Computed values

Q: What does rVV10 give for Ta2WVS8 [P3m1]?
A: The a is 3.292 Å and the cell length c is 24.60 Å.